Simulation summary

Calculations on Zr4AgZn intermetallic (P4/mmm, #123) with PBEsol yield a formation energy of -0.16 eV per atom.

With r²SCAN+D3(BJ), we obtain for a two-dimensional structure of bismuth diselenide (C2/m, #12) (1 ML) an electron affinity of 4.13 eV.

With PBEsol, we obtain for the (11-20) facet of Ir2CoAl intermetallic (P3m1, #156) (slab thickness = 5.4 Å) a surface energy of 2.69 J/m².

Calculations on a neutral vacant oxygen site (site 2 of 2) in C2 N1 O3 Ti6 (C2/m, #12) (36-atom cell, μ_i = μ_i(pure element)) with PBEsol yield a formation energy of 4.75 eV.

With r²SCAN+SOC, we obtain for Al4HfZr2C6 (R-3m) a density of states within about 0.4 eV of the Fermi level of 0.145 states/eV per atom.

With r²SCAN, we obtain for a magnesium-on-aluminum substitution in Al1 As1 Ga2 N2 (Imm2, #44) (sublattice concentration 1/5) a density of states within about 0.4 eV of the Fermi level of 0.097 states/eV per atom.

With PBEsol, we obtain for Au substituting for Fe (site 1 of 4) in Nb3CrFe8 (Cm) (1 in 24) (remark: doubtful: the cells may be in different spin or electronic states, so their differences needn't come from the stated change) a substitution energy of 1.41 eV.

With r²SCAN, we obtain for a neutral vacant zinc site in Pt5Pd2Zn intermetallic (C2/m, #12) (supercell size: 32 atoms) a density of states within about 0.4 eV of the Fermi level of 0.992 states/eV per atom.

With LDA, we obtain for As3 O24 Sb5 Zn12 (P1, #1) a mean electron effective mass of 1.75 electron masses.

With HSE06, we obtain for the half-Heusler YbPdBi(110) surface (slab thickness = 9.4 Å) (remark: doubtful: it includes the strain energy of another functional's geometry) a surface energy of 0.73 J/m².

Calculations on a two-dimensional structure of F2 O3 Te2 (P-1, #2) (2L) with HSE06+D3 yield a calculated smallest direct gap of 4.955 eV.

With r²SCAN, we obtain for the (11-20) surface of Pt2NiSi4 (R-3m) (5.7 Å film) a mean distance to the nearest neighbour of 2.306 Å, a distance between the film's outermost nuclei of 4.040 Å and a shortest distance between two atoms of 2.227 Å.

With PBEsol, we obtain for Ni3 O8 Sb1 Zn2 (R-3m, #166) (remark: not the ground state) a density of states within about 0.4 eV of the Fermi level of 0.237 states/eV per atom, a spin polarisation near the Fermi level of 80.59 % and a largest spin moment on one atom of 1.288 μB.

Calculations on a neutral vacant iridium site in TiMo5Ir2 intermetallic (P-4m2, #115) (supercell size: 32 atoms) with SCAN+rVV10 yield a density of states within about 0.4 eV of the Fermi level of 0.909 states/eV per atom.

Calculations on a sheet of SiTe (Cmc21) (2 layers) with r²SCAN+D4 yield an ionization potential of 4.64 eV.

Calculations on Sc2Pt5Ge (scandium platinum germanide) (Pbam, #55) with PBEsol yield a formation energy of -0.96 eV per atom.